DFT results

1. a-InZnO (In:Zn = 2:1), O atom (neighbours In at 2.04 Å (which has 5 O), In at 2.10 Å (5 O), In at 2.10 Å (5 O); 3.03 Å from the defect) at an O vacancy (charge +2; the missing O was bonded to 4 In and 1 Zn; nearest metals Zn at 2.3 Å, In at 2.4 Å, In at 2.4 Å, In at 2.5 Å and In at 2.8 Å): r²SCAN with a full core hole (remark: such values missed their lab check; a learned potential made the glass; includes a lasting rearrangement of the glass) E_onset(with defect) − E_onset(without defect) for the same atom's O K-edge absorption -0.59 eV, centre-of-gravity shift of the O K-edge absorption spectrum with respect to the same atom in the defect-free cell 0.13 eV
2. a-InGaO (In:Ga = 1:1), O atom (bonded to 1 In and 3 Ga; 2.91 Å from the defect) at interstitial H (charge -1; as a hydroxyl; nearest metals Ga at 2.3 Å, In at 2.6 Å, In at 2.7 Å, Ga at 2.7 Å and Ga at 2.7 Å): HSE06 on r²SCAN geometries (remark: such values missed their lab check; a learned potential made the glass; metals trap two of the electrons, and in HSE06 such forms are almost never as stable as charge +1; includes a lasting rearrangement of the glass) oxygen-17 quadrupolar coupling C_Q 2.61 MHz
3. 4H-carborundum, (Cl(C)–B(Si)) defect complex, 4H polytype, charge +1, spin 1/2, on the hexagonal site of C and the quasi-cubic site of Si, about C1 symmetry, nucleus: Cl with 3 Si at 2.20 to 2.48 Å and 1 B at 2.36 Å, part of the defect, 2.48 Å from the atom with the most spin: DD-PBE0 on HSE06 geometries Voronoi spin population of the atom 0.020 electrons
4. polar orthorhombic (Pca21) HfO2 with Sc on 6.25% of the cation sites and compensating vacancies on 1.56% of the O sites, clamped to the polar phase's (111) plane at +1% biaxial strain, in its own lowest orientation, one quasi-random Hf30Sc2O63 cell: LDA (remark: not checked against measurements) ΔE vs. polar Pca21 film 0.0 meV per formula unit
5. 2H-aluminium nitride, (V(Al)–Si(Al)) defect complex, total magnetic moment 3 μB for q = +1 and 2 μB for q = 0: HSE06 (remark: the spin is unsure; such values missed their lab check) PL band width W(0 K) for electron capture by the +1 state 0.43 eV, emission bandwidth at 0 K for hole capture by a center of charge 0 0.51 eV
6. monoclinic HfO2(001)/amorphous SiO2 stack, Hf atom (bonded to 6 O at 2.05 to 2.30 Å; 2.1 Å from the defect's centre; 4.1 Å into the monoclinic HfO2 from the interface) at an O vacancy (charge 0; 5.9 Å into the monoclinic HfO2 from the interface) in a stack: HSE06 ΔSCF (remark: atoms' shifts narrowly missed their lab check; one small model of the interface; the frozen core made Hf's shifts 21% too large in test molecules) Hf 4f core-electron binding energy (CEBE) minus its mean inside the monoclinic HfO2 without the defect -0.77 eV
7. Ge-H bond cleavage in GeH2(SiH3)-H (SiGe cluster model) by aqueous NH2O⁻, 3 additional explicit water molecules, 1 M etchant, associative mechanism: LC-ωPBE-D3(BJ)/SMD//B3LYP-D4 (remark: this method missed its lab check; the change with temperature is unreliable; ωB97M-V's barriers for Ge and SiGe are far above those from measured etch rates) base-10 logarithm of the per-bond Eyring rate in s⁻¹ at 80 °C and an etchant concentration of 1 mol L⁻¹ -7.4
8. reaction Pt(CH2CHCH2)2* → Pt(CH2CHCH2)* + CH2CHCH2* on Si-terminated PtSi(011) (axes b < a < c) precovered with 5.7 Cl per nm², surface cell area 1.58 nm²: optB88-vdW//rev-vdW-DF2 (remark: the same calculation in rev-vdW-DF2 missed its lab check on clean surfaces' barriers; the saddle is mainly another motion than the bond's breaking) E_a from the adsorbed reactant 0.33 eV, E_TS relative to the gas-phase reactant -0.43 eV, ΔΔE_TS (covered − clean, each vs. gas phase) 2.99 eV
9. amorphous phase of TiO2, one N2 molecule, at the limiting aperture of a single model cell, centered 1.57 Å from the closest atom of the undeformed glass, with a nearest contact of 2.17 Å from diffusant N to network O: r²SCAN on r²SCAN+rVV10 geometries (remark: not checked against measurements; a learned potential made the glass; bonds of the glass change; the gas only turns or shifts at the saddle; the barrier is only a lower bound for its path; a lower path may be missing) energy barrier for permeation from the gas phase to the highest saddle point on the most favourable path through the glass 4.70 eV, percolation barrier for diffusion through the glass, measured from the deepest site 3.56 eV
10. hydroxylated m-HfO2(-111) with terminal and bridging OH coverages of 2.3 and 2.3 nm⁻², C atom (in C2H6GaO; bonded to 2 H, C and Ga) of the adsorbed product of the step O-GaEt2* + H2O → O-GaEt(OH)* + C2H6 (earlier: GaEt3 binds at O-H and loses Et as C2H6), surface coverage 0.76 nm⁻²: r²SCAN+rVV10 (remark: the product may have lower forms) r(C-H) 1.09 angstrom, d_C-C 1.53 angstrom, r(C-Ga) 1.94 angstrom, height h above the top non-H atom of the adsorbate-free slab 2.5 angstrom
11. hydroxylated wurtzite ZnO(10-10), with 3.0 terminal OH, 3.0 bridging OH and 3.0 H2O per nm², reaction O-H* + MoO2Cl2 → O-MoO2Cl* + HCl (first ligand exchange), 1.34 nm² supercell: HSE06-D3(BJ)//r²SCAN+rVV10 (remark: not checked against measurements) reaction energy at the best site found, after byproduct desorption and relative to the separated reactants -0.85 eV
12. α-In2Se3-type monolayer Al2S2Se (S-Al-S-Al-Se, bottom to top), the polar form is the one with its fourfold metal below, in a form with sixfold metals and the middle anion off-centre, on its own relaxed lattice: LDA (remark: not checked against measurements) energy difference ΔE with respect to the polar phase 47.55 meV per 5-atom cell
13. amorphous In-Ga oxide (In:Ga = 2:1), O atom (of a hydroxyl; neighbours In at 2.13 Å (which has 6 O), In at 2.29 Å (6 O), In at 2.31 Å (5 O); H at 0.989 Å; 0.99 Å from the defect) at interstitial H (charge +1; as a hydroxyl; nearest metals In at 2.3 Å, In at 2.6 Å, In at 2.7 Å, In at 2.7 Å and Ga at 3.0 Å): HSE06 ΔSCF on r²SCAN geometries (remark: a learned potential made the glass; without the cell's charged background, about 0.2 eV higher per unit of positive charge) O 1s BE shift vs. mean O BE of the defect-free film 1.15 eV
14. amorphous InGaZnO_x (In/Ga/Zn molar ratio 5/1/6), O atom (bonded to 1 In and 3 Zn at 1.89 to 2.29 Å), defect-free, melt-quenched sample 5: HSE06 on r²SCAN geometries (remark: such values missed their lab check; a learned potential made the glass) oxygen-17 quadrupolar coupling C_Q 2.57 MHz
15. amorphous InGaZnO_x (In/Ga/Zn molar ratio 2/3/1), O atom (neighbours Ga at 1.82 Å (which has 4 O), Ga at 1.82 Å (4 O), Zn at 2.15 Å (5 O); 2.85 Å from the defect) at interstitial H (charge -1; as H on metal; nearest metals In at 1.8 Å, In at 2.1 Å, Ga at 2.7 Å, Ga at 2.8 Å and In at 3.2 Å): LAK on r²SCAN geometries (remark: such values missed their lab check; a learned potential made the glass; the structure isn't a minimum in HSE06; usually not the lowest form at this charge; includes a lasting rearrangement of the glass) oxygen-17 quadrupolar coupling C_Q 4.96 MHz, asymmetry parameter of the nuclear quadrupole interaction 0.47
16. Ga2O3 (amorphous), O vacancy holding one H (charge 0; as H on metal; the missing O was bonded to 3 Ga; nearest metals Ga at 1.7 Å, Ga at 2.5 Å, Ga at 2.7 Å, Ga at 3.2 Å and Ga at 3.7 Å): r²SCAN (remark: not checked against measurements; a learned potential made the glass; this form is never the stable one in HSE06) In, Ga and H hyperfine-induced ESR width (SD of the full spectrum about its centre) 193.9 mT, rms width of the whole ESR spectrum from In, Ga and H hyperfine coupling with the dominant nucleus omitted 4.9 mT, participation ratio P of the spin distribution (~180-atom cell, whole cell = 1) 0.016